DFT results

r²SCAN run on cubic Ta3Al2C (P4_132, #213) finished: formation energy = -0.53 eV/atom
r²SCAN run on hexagonal Zr6CoAs2 (P-62m, #189) finished: shear modulus = 72 GPa, Young's modulus = 183 GPa
r²SCAN run on monoclinic AgAs2 (C2/c, #15) finished: shear modulus = 23 GPa, Young's modulus = 60 GPa
r²SCAN run on orthorhombic Rb2TiO(P2O7) (Pnma, #62) finished: formation energy = -2.66 eV/atom
r²SCANh run on triclinic Ag4BeGa3(SO4)8 (P1, #1) finished: formation energy = -1.45 eV/atom
r²SCAN run on Sc2ZnGa5 (Pbam) (remark: 40% if the elements aren't told apart) finished: share of the equilibrium shape on its main form of face = 24 %
r²SCAN+rVV10 run on alpha-SrCN2 (Pnma) finished: shear modulus = 16 GPa, Young's modulus = 44 GPa
r²SCAN run on tetragonal Sc2OsSn (001) surface (P4/mmm, #123) finished: adsorption energy of H by r2SCAN = -0.497 eV, adsorption energy of CO by r2SCAN = -2.68 eV, adsorption energy of H less that of CO by r2SCAN = 2.18 eV
r²SCAN run on orthorhombic AgZnInTe3 (101) surface (C222_1, #20) finished: surface energy = 0.29 J/m2
r²SCANh run on orthorhombic Cu9Al27As17NSe18 (Pmm2, #25) finished: magnetic moment = 0.00 μB/atom
r²SCAN run on Ag2SiO3 (P212121) finished: bulk modulus = 98 GPa
DD-r²SCANH with spin-orbit coupling run on hexagonal ScGaO3 (P6_3cm, #185) finished: excess of the least direct gap over the band gap by DD-r2SCANH = 0.12 eV
r²SCAN run on tetragonal SrIr4Ge6 (112) surface (I-42m, #121) finished: surface energy = 1.26 J/m2
HSEsol run on cubic Hg3CdTe4 (P-43m, #215) finished: calculated least direct gap = 0.29 eV, density = 7.48 g/cm³
r²SCAN run on Hf4ZrN4 (C2/m) finished: shear modulus = 119 GPa, Young's modulus = 305 GPa
r²SCAN run on B2 RhBe (310) surface finished: work function = 4.45 eV
a learned potential, on slabs that it relaxed and DFT didn't run on Fe2Co2Al7 (C2/m) finished: mean surface energy of the equilibrium shape, from slabs that a learned potential relaxed and DFT didn't = 2.02 J/m², share of the equilibrium shape on its main form of face, from slabs that a learned potential relaxed and DFT didn't = 15 %, flatness of the equilibrium shape, from slabs that a learned potential relaxed and DFT didn't = 1.028, elongation of the equilibrium shape, from slabs that a learned potential relaxed and DFT didn't = 1.12, sphericity of the equilibrium shape, from slabs that a learned potential relaxed and DFT didn't = 0.97
r²SCAN run on monoclinic YHfF7 (P2_1, #4) finished: density = 4.82 g/cm³, energy above competing phases = 14 meV/atom, cohesive energy = 6.09 eV/atom
r²SCAN, with faces that a learned potential relaxed and DFT didn't run on tetragonal BaNd2ZnO5 (I4/mcm, #140) finished: formation energy of a 5 nm particle, from slabs that a learned potential relaxed and DFT didn't = -2.896 eV per atom
r²SCAN+rVV10 run on Ru2FeSn (Fm-3m), (331) surface finished: work function = 4.44 eV
optB86b-vdW run on AlSbO3 (R-3) finished: formation energy = -2.31 eV/atom
r²SCAN run on cubic Bi25AlO40 (P23, #195), spin-paired calculation finished: formation energy = -1.33 eV/atom
r²SCAN run on BaPb3-type YAl3 (02-21) surface finished: work function = 3.90 eV
r²SCAN run on Zn8PdSc15O32 (C2/m) (remark: the magnetic order is undecided) finished: magnetic moment = 0.02 μB/atom
HSE06, as a correction to r²SCAN+rVV10 run on rhombohedral Pb3Bi2Se6 (0001) surface (R-3m, #166) finished: ionisation energy by HSE06 = 5.75 eV, electron affinity by HSE06 = 4.96 eV
r²SCAN+rVV10 run on tetragonal In2AsP (P-4m2, #115), Al interstitial (remark: with one In atom pushed out of its site, sensitive to the k-mesh, may include the filling of a band) finished: voltage for one added Al atom = -0.93 V
BEEF-vdW, on RPBE's structures run on cubic Pd3S4 (331) surface (Fd-3m, #227) finished: adsorption energy of H by BEEF-vdW = -0.05 eV, adsorption energy of CO by BEEF-vdW = -0.91 eV, adsorption energy of H less that of CO by BEEF-vdW = 0.86 eV
r²SCAN, against HSE06's band edges run on monoclinic BeP2 (C2/c, #15), Fe at the P position finished: defect's acceptor level, above the valence-band top = 1.33 eV, defect's deepest level, from the nearer band edge = 0.33 eV
r²SCAN run on monoclinic TaW15B16 (113) surface (C2, #5) finished: surface energy = 2.44 J/m2
r²SCAN run on half-Heusler ScRhTe finished: formation energy = -1.20 eV/atom
r²SCAN+rVV10 run on MnVTe3 (P21/m), (20-1) surface finished: work function = 5.07 eV
r²SCAN run on orthorhombic Gd3Pd2 (Pbam, #55) finished: shear modulus = 18 GPa, Young's modulus = 51 GPa